First-principles data

Calculations on an electron trapped by its own lattice distortion in ScInS2 in R-3m, #166 with DFT-r2SCAN (remark: no self-trapped carrier was found) yield a polaron binding energy of 0.00 eV.
With r2SCAN+rVV10, we obtain for an electron trapped by its own lattice distortion in Ag2CdSnSeS3 in Cm, #8 (remark: no self-trapped carrier was found) a polaron binding energy of 0.00 eV.
With DFT-r2SCAN, we obtain for a self-trapped hole (STH) in SnGeO4 in I41md, #109 a polaron binding energy of 0.13 eV, a level energy relative to the VBM (E − E_VBM) of 1.04 eV, a structural distortion energy ΔE_dist of 0.91 eV and a migration barrier of 0.11 eV.
With DFT-r2SCAN, we obtain for a self-trapped hole in tetragonal YNbO4 in I41/a a polaron binding energy of 0.40 eV, a level energy relative to the VBM (E − E_VBM) of 1.43 eV, a structural distortion energy ΔE_dist of 1.03 eV and a migration barrier of 0.11 eV.
With DFT-r2SCAN, we obtain for an electron trapped by its own lattice distortion in Dy2ZnS4 in Pnma, #62 (remark: no self-trapped carrier was found) a polaron binding energy of 0.00 eV.
Calculations on a self-trapped hole (STH) in Na3AgO2 in Ibam, #72 with DFT-r2SCAN (remark: no self-trapped carrier was found) yield a polaron binding energy of 0.00 eV.
With DFT-r2SCAN, we obtain for an electron trapped by its own lattice distortion in Ag5(PO4)Se in P4/nmm, #129 (remark: no self-trapped carrier was found) a polaron binding energy of 0.00 eV.
Calculations on an electron trapped by its own lattice distortion in Fe3Al2Si3 in P-1, #2 with DFT-r2SCAN (remark: no self-trapped carrier was found) yield a polaron binding energy of 0.00 eV.
Calculations on a self-trapped hole (STH) in Li2HPO3·H2O in P21/c, #14 with r2SCAN+rVV10 yield a polaron binding energy of 1.37 eV, a level energy relative to the VBM (E − E_VBM) of 3.87 eV, a structural distortion energy ΔE_dist of 2.50 eV and a migration barrier of 1.10 eV.
With DFT-r2SCAN, we obtain for an electron trapped by its own lattice distortion in LaTa3O9 in C2/m, #12 (remark: no self-trapped carrier was found) a polaron binding energy of 0.00 eV.
With r2SCAN+rVV10, we obtain for an electron trapped by its own lattice distortion in Al4SbAs3 in P-43m, #215 (remark: no self-trapped carrier was found) a polaron binding energy of 0.00 eV.
With DFT-r2SCAN, we obtain for a self-trapped hole in Ra2In2O5 in Ima2 (remark: no self-trapped carrier was found) a polaron binding energy of 0.00 eV.
With DFT-r2SCAN, we obtain for an electron trapped by its own lattice distortion in Hf2RuPdBi2 in I-42d, #122 (remark: no self-trapped carrier was found) a polaron binding energy of 0.00 eV.
Calculations on a self-trapped hole (STH) in C5H5AgClN3O3 in P21212, #18 with r2SCAN+rVV10 yield a polaron binding energy of 0.68 eV, a level energy relative to the VBM (E − E_VBM) of 1.54 eV, a structural distortion energy ΔE_dist of 0.86 eV and a migration barrier of 0.31 eV.
Calculations on a self-trapped hole in InSiO3 in P-31m with DFT-r2SCAN yield a polaron binding energy of 0.32 eV, a level energy relative to the VBM (E − E_VBM) of 1.31 eV and a structural distortion energy ΔE_dist of 0.99 eV.
Calculations on a self-trapped hole in CuBSe2 in Pna21 with DFT-r2SCAN (remark: no self-trapped carrier was found) yield a polaron binding energy of 0.00 eV.
With DFT-r2SCAN, we obtain for an electron trapped by its own lattice distortion in germanium (Ge) (remark: no self-trapped carrier was found) a polaron binding energy of 0.00 eV.
With DFT-r2SCAN, we obtain for a self-trapped hole (STH) in Li4WO5 in P-1, #2 a polaron binding energy of 0.96 eV, a level energy relative to the VBM (E − E_VBM) of 2.56 eV, a structural distortion energy ΔE_dist of 1.60 eV and a migration barrier of 0.50 eV.
Calculations on a self-trapped electron in CdSiAsP in I212121 with DFT-r2SCAN (remark: no self-trapped carrier was found) yield a polaron binding energy of 0.00 eV.
With r2SCAN+rVV10, we obtain for a self-trapped electron in MgCd4Te5 in I-4m2 (remark: no self-trapped carrier was found) a polaron binding energy of 0.00 eV.
Calculations on a self-trapped hole (STH) in AgSnO(AsO4) in C2/c, #15 with DFT-r2SCAN yield a polaron binding energy of 0.68 eV, a level energy relative to the VBM (E − E_VBM) of 1.53 eV, a structural distortion energy ΔE_dist of 0.85 eV and a migration barrier of 0.27 eV.
With DFT-r2SCAN, we obtain for an electron trapped by its own lattice distortion in bismuth copper oxyselenide (BiCuOSe) in P4/nmm, #129 (remark: no self-trapped carrier was found) a polaron binding energy of 0.00 eV.
Calculations on a self-trapped hole (STH) in calcium pyrotantalate (Ca2Ta2O7) in C2/m, #12 with DFT-r2SCAN yield a polaron binding energy of 0.75 eV, a level energy relative to the VBM (E − E_VBM) of 2.12 eV, a structural distortion energy ΔE_dist of 1.37 eV and a migration barrier of 0.43 eV.
With DFT-r2SCAN, we obtain for an electron trapped by its own lattice distortion in delafossite silver aluminate in R-3m, #166 (remark: no self-trapped carrier was found) a polaron binding energy of 0.00 eV.